First-principles data

GGA-PBEsol predicts that a germanium dopant on a copper site in orthorhombic copper zinc silicon selenide (Cu₂ZnSiSe₄) in Pmn2₁, no. 31 (1 in 8) has a substitution energy of 1.94 eV.
r2SCAN+rVV10 predicts that an indium dopant on a silicon site in orthorhombic Mg₂GeSiN₄ in Pmn2₁, no. 31 (1 in 4) has a substitution energy of 5.36 eV.
r2SCAN+rVV10 predicts that a copper dopant on a germanium site in chalcopyrite ZGP (1 in 8) (remark: doubtful) has a substitution energy of 1.91 eV.
PET-MAD-S 1.6 (machine-learned potential) gives a chlorine dopant on a sulfur site in a sheet of YSI (1 in 12) a substitution energy of 0.13 eV.
PET-OMAD-S (machine-learned potential) predicts that As substituting for Se (site 1 of 4) in Sc2GeSe4 in R3m (1 in 16) (remark: doubtful: it includes the strain energy of another functional's geometry) has a substitution energy of 0.95 eV.
GGA-PBEsol gives a manganese dopant on a hafnium site (site 2 of 2) in tetragonal Hf₃TaRu₄ in P4/mmm, no. 123 (1 in 12) (remark: doubtful) a substitution energy of 1.29 eV.
r2SCAN+SOC predicts that a tellurium dopant on a tungsten site in hexagonal tungsten silicide (1 in 9) has a substitution energy of 7.05 eV.
GGA-PBEsol predicts that a gold dopant on a platinum site in tetragonal Pt₂CuAl₂ in P4/mbm, no. 127 (1 in 12) has a substitution energy of 1.34 eV.
optB88-vdW predicts that a palladium dopant on an iridium site (13-fold site) in tetragonal Ti₂Ir₆B in P4/mmm, no. 123 (1 in 24) (remark: doubtful: it includes the strain energy of another functional's geometry) has a substitution energy of 0.38 eV.
r²SCAN gives a tungsten dopant on a tantalum site in tetragonal TaNi₉Sb₂ in P4/mmm, no. 123 (1 in 4) a substitution energy of 1.46 eV.
PET-OMat-S (machine-learned potential) predicts that an iron dopant on a platinum site in tetragonal PtAu₂ in I4/mmm, no. 139 (1 in 9) has a substitution energy of -0.04 eV.
HSE gives a zirconium dopant on a titanium site (site 2 of 2) in trigonal Ti₃NiS₆ in P3̄1c, no. 163 (1 in 12) a substitution energy of -0.36 eV.
r2SCAN+SOC gives a selenium dopant on a tellurium site in tetragonal Ni₅InTe in P4/mmm, no. 123 (1 in 4) a substitution energy of -0.17 eV.
HSE predicts that a phosphorus dopant on a sulfur site (site 5 of 6) in trigonal Cd₃HgZn₂S₆ in P3m1, no. 156 (1 in 18) (remark: doubtful: it includes the strain energy of another functional's geometry) has a substitution energy of 2.52 eV.
HSE gives a zinc dopant on a copper site in cubic Ti₂CoCu in Fm3̄m, no. 225 (1 in 8) a substitution energy of -0.04 eV.
GGA-PBEsol gives a platinum dopant on a zinc site (6-fold site) in cubic Hf₃Zn₃N in Fd3̄m, no. 227 (1 in 12) a substitution energy of -1.60 eV.
r2SCAN+rVV10+SOC gives a lithium dopant on a palladium site in tetragonal MgPtPd₂ in P4/mmm, no. 123 (1 in 16) (remark: doubtful: it includes the strain energy of another functional's geometry) a substitution energy of -0.32 eV.
HSE gives a carbon dopant on a boron site (4-fold site) in alpha-potassium octahydridotriborate (1 in 12) a substitution energy of 1.21 eV.
r2SCAN+rVV10 predicts that a cobalt dopant on a platinum site (4-fold site) in orthorhombic Ba₂Pt₃CuGe₄ in C222, no. 21 (1 in 9) has a substitution energy of 1.73 eV.
r2SCAN-L predicts that a ruthenium dopant on an iron site in tetragonal TiFePt₂ in P4/mmm, no. 123 (1 in 8) (remark: doubtful: it includes the strain energy of another functional's geometry) has a substitution energy of -0.12 eV.
HSE gives Ge substituting for Bi (site 1 of 2) in Ni2InBi in P-6m2 (1 in 9) (remark: doubtful: it includes the strain energy of another functional's geometry) a substitution energy of -0.25 eV.
GGA-PBEsol predicts that a zinc dopant on an aluminum site (5-fold site) in monoclinic La₂Ag₂Al₃ in C2/m, no. 12 (1 in 12) has a substitution energy of 0.21 eV.
GGA-PBEsol gives a titanium dopant on a vanadium site in Cu3Au-type VPt₃ (1 in 8) a substitution energy of -1.59 eV.
GGA-PBEsol gives a phosphorus dopant on a selenium site in rhombohedral Y₈BiTe₄Se₃ in R3̄m, no. 166 (1 in 6) a substitution energy of -0.16 eV.